Compound & Symmetry & Functional & Bulk modulus [GPa] \\
\hline
orthorhombic ScNiRuAl & Pmmm, no. 47 & r2SCAN & 164 \\
orthorhombic La2Ag3Al5 & Ibam, no. 72 & r2SCAN & 81 \\
BaMn2Bi2 & I4/mmm & r²SCAN+rVV10 & 40 \\
rhombohedral BaRhIrCu & R3m, no. 160 & r2SCAN & 88 \\